Computed values

crystal; space group; case; functional; remark; result
intermetallic PuGa; No. 139; +2.25% uniaxial strain along [110], other dimensions held; SevenNet-0 (machine-learned potential); doubtful; "strain energy 3.700 meV atom⁻¹; axial stress under uniaxial loading (tensile positive) 2.243 GPa"
Ti2NbCu6Al3; P4/mmm; -; HSE06; -; "N(E) within ~0.4 eV of EF 0.386 states/eV per atom; spin polarization ratio near the Fermi energy 4.34 %; largest atomic spin magnetic moment 0.866 μ_B"
Tl5Br4I; No. 12; -; PET-OMAD-S (machine-learned potential); -; volume 36 Å3/atom
magnesium sodium aluminum selenide Mg2NaAlSe4; No. 121; -; r²SCAN; -; K0 43 GPa
rhodium; No. 166; at 4.5 GPa; WC; -; "N(E) within ~0.2 eV of EF 1.506 states/eV per atom; average Fermi velocity 4.057 10⁵ m/s"
ScAlSb2; P63mc; -; HSE06+D3(BJ); -; calculated energy band gap 0.3 eV
intermetallic CuInSn; No. 216; +2% uniaxial strain along [100], other dimensions held; MVS; -; "N(E) within ~0.2 eV of EF 0.333 states/eV per atom; average Fermi velocity 11.52 10⁵ m/s"
lanthanum nickel copper silicide La2Ni4CuSi3; No. 115; -0.5% biaxial strain in the (110) plane; PBEsol; -; volume 16 Å3/atom